According to r2SCAN molecular dynamics, the recoil ejection of AlF from the surface of reconstructed amorphous Al2O3 with F (AlF (bridging ligands included) given a 20.1 eV kick normal to and out of the surface, 3 Al-O and 1 F-Al bonds to the surface, Al lying 2.74 Å below the top atom, 1.11 nm² lateral cell, 0 K, one MD run, desorbing fragment = kicked atoms with retained ligands, minus any fragments that broke loose) (remark: a learned potential made the glass) has a departing fragment's kinetic energy normal to the surface at 5.92 fs of 18.51 eV, a departing fragment's kinetic energy normal to the surface at 12.05 fs of 16.12 eV, a departing fragment's kinetic energy normal to the surface at 18.43 fs of 13.26 eV, a departing fragment's kinetic energy normal to the surface at 24.96 fs of 10.33 eV, a departing fragment's kinetic energy normal to the surface at 33.74 fs of 6.84 eV and a departing fragment's kinetic energy normal to the surface at 43.86 fs of 3.97 eV.

At the PBEsol ΔSCF on r2SCAN+rVV10 geometries level, a surface O atom (bonded to Hf, and to Cl of the adsorbate; 0.6 Å above the adsorbate-free surface's top heavy atom) beside reacted ClF3 (split into ClF (on O) and 2 × F (on Hf)) on bare monoclinic HfO2(001) (coverage 0.95 per nm²) (remark: its lab check passed, but had no case like this; the surface is metastable, as it has a lower form; other products may be lower) shows a binding energy E_b of the oxygen 1s level with respect to the vacuum level of the surface without adsorbates (calibrated to one measured line) of 538.31 eV and an O 1s core-level shift with respect to the substrate line of 2.13 eV.

According to r2SCAN meta-GGA, antiferroelectric orthorhombic (Pbca) HfO2 doped with nitrogen at 3.12% of the anion sites and compensated by vacancies at 1.56% of the oxygen sites (Hf32O61N2 supercell in its lowest-energy orientation, clamped to the -2% biaxially strained (111) plane of the polar phase) (remark: not checked against measurements) has a shortest pseudocubic lattice parameter of 4.973 Å, an intermediate edge length of the pseudocubic cell of 5.053 Å and a longest pseudocubic lattice constant of 5.191 Å.

At the LAK on r2SCAN geometries level, a Ga atom (bonded to 4 O at 1.81 to 1.87 Å) in amorphous oxide of In and Ga in the atomic ratio 1:2 (defect-free, melt-quenched sample 4) (remark: such values missed their lab check; a learned potential made the glass) shows a ⁷¹Ga C_Q of 18.8 MHz.

At the rev-vdW-DF2 level, Cl-precovered Mo(110) (8.0 Cl per nm²) with adsorbed MoOCl3 (surface cell area 1.12 nm²) (remark: this method missed its lab check on clean surfaces; the layer rearranges into a higher form than its reference, and a lower one may exist; an adsorbed state may be short-lived; it may split as it lands) shows a shift in adsorption energy vs. the clean surface (positive if weaker) of 4.35 eV.

According to a mean-field microkinetic model on optB88-vdW//rev-vdW-DF2 (worse than guessing on published processes), thermal ALD of Rh on Rh(100) from Rh(EtCp)(chd), then H2 (doses: 10 Pa for 2 s then 100 Pa for 10 s, with 5 s purges, chd: 1,3-cyclohexadiene) (remark: this model missed its lab check; the model has no sink for the precursor's carbon, so any that stays limits growth; no growth of Rh; that may be false, as this functional puts deposition too far uphill) has a net growth per cycle (GPC) of Rh at 100 °C of 0.00 atoms/nm².

At the r2SCAN+rVV10//rev-vdW-DF2 level, the bond-breaking step N2H4* → NH2NH* + hydrogen adatom on ruthenium (0001) with a preadsorbed CH2CHCHCH2 density of 2.0 nm⁻² (surface cell area 1.02 nm²) (remark: the same calculation in rev-vdW-DF2 missed its lab check on clean surfaces' barriers; any barrier to entering the layer is left out) shows an E_TS − E(gas-phase reactant) of -0.51 eV.

At the r2SCAN meta-GGA level, an O atom (bonded to 2 In and 1 Ga; 3.39 Å from the defect) at interstitial H (charge -1; as H on metal; nearest metals Ga at 1.6 Å, Ga at 2.9 Å, In at 2.9 Å, In at 3.0 Å and Ga at 3.2 Å) in amorphous oxide of In and Ga in the atomic ratio 3:1 (remark: not checked against measurements; a learned potential made the glass; usually not the lowest form at this charge; without the cell's charged background, about 0.2 eV higher per unit of positive charge; with the core hole its sign may differ) shows an initial-state oxygen 1s core-electron binding energy minus its mean value in the film without defects of -0.53 eV and an initial-state contribution to the O 1s binding energy shift, referenced to the same atom with no defect present of 0.03 eV.

At the optB88-vdW//rev-vdW-DF2 level, the reaction Pt(PF3)* → Pt* + PF3* on Si-terminated PtSi(011) (axes b < a < c) precovered with 12.7 Pt per nm² (surface cell area 1.58 nm²) (remark: the same calculation in rev-vdW-DF2 missed its lab check on clean surfaces' barriers; the surface itself rearranges; the layer rearranges into a lower form than its reference; an adsorbed state may be short-lived; the layer has a lower arrangement that the search missed; the barrier may be far too high, as the path may not begin at the reactant's lowest pose; counts from the reactant's rearranged layer; the top may be too high, as its layer is in a higher form than the reactant's; the layer is metastable; only an estimate, as no saddle converged) shows a forward activation barrier from the adsorbed reactant of 0.56 eV.

At the TASK on r2SCAN geometries level, α-Ga2O3 (R-3c) with Ce on 3.12% of the Ga sites (1.3×10²¹ cm⁻³) (periodic array of neutral dopants, at the undoped r2SCAN lattice, no spin-orbit coupling) (remark: the same calculation in HSE06 missed its lab check; dopant states pin the Fermi level, so the carrier count is an estimate) shows an optical effective mass m*_opt from rigidly filling the undoped host's conduction band with as many electrons of 0.326 m0 and an unscreened plasma energy E_p for an equal density of conduction electrons in the frozen band structure of the undoped crystal of 0.812 eV.

According to HSE06 hybrid DFT, a V_O + H + F complex near the a-SiO2/a-InGaZnO4 interface (3.3 Å deep in a-InGaZnO4, measured from interface 1) (remark: one site in one model; shallow levels aren't counted) has a stable defect charge from VBM to CBM of amorphous InGaZnO4 of 2 e.

At the r2SCAN+rVV10//rev-vdW-DF2 level, the reaction Si2H6* → 2 SiH3* on Si-terminated Mo3Si(110) precovered with 17.7 F per nm² (1.35 nm² cell) (remark: not checked against measurements; the surface itself rearranges; it may split as it lands; the layer rearranges into a higher form than its reference, and a lower one may exist) shows an energy of reaction with all species adsorbed separately of 3.26 eV.

According to PBEsol ΔSCF on r2SCAN geometries, an N atom (bonded to 5 Ta at 2.10 to 2.23 Å; 3.1 Å from the defect's centre; in the electrode's outer plane) at Si on Hf's site (3.0 Å into the amorphous HfO2 from the electrode's outer plane) in a stack of amorphous HfO2 between TaN(001) electrodes with 4.8 more O per nm² (remark: atoms' shifts narrowly missed their lab check; one small model of the interface; the stack has a lower, rebuilt form; includes a wider rearrangement of the stack) has a N 1s core-electron binding energy (CEBE) from the Fermi level, with one-line calibration to experiment of 397.95 eV, a N 1s BE shift vs. the mean BE inside the defect-free electrode of -0.35 eV, an initial-state part of ΔE_B(N 1s) w.r.t. the mean E_B of interior electrode sites with the defect absent of -0.28 eV and a screening contribution to the N 1s binding-energy shift, referenced to the average inside the electrode of the defect-free stack of -0.07 eV.

According to PBEsol on HSE06 geometries, Ir on Zr's site in monoclinic ZrO2 (P21/c) (charge 0, spin 1/2, about C1 symmetry, nucleus: O with 3 Zr at 2.08 to 2.15 Å, 2.77 Å from the atom with the most spin) has an isotropic hyperfine interaction with the oxygen-17 nucleus of -14.7 MHz, an axial component of the ¹⁷O hyperfine tensor, (A∥ − A_iso)/2 of -7.58 MHz, a ¹⁷O quadrupole coupling constant of 1.02 MHz and an atomic spin population (Voronoi partitioning) of 0.053 electrons.

At the r2SCAN with HSE06 band edges level, Cr on Mg's site in MgZn3Se4 (P-43m) (an ordered alloy) (remark: a charge may not be stable; this method missed its lab check) shows a highest stable charge state of 2 e.

According to PBEsol on r2SCAN geometries, Pt diffusion by exchange with a vacancy in TiB2 (P6/mmm, no. 191) (substitutional on the Ti site, paired with V_Ti) (remark: the same calculation in r2SCAN missed its lab check; may not be converged with the cell's size) has an E_a for diffusion at constant c_v of 4.76 eV.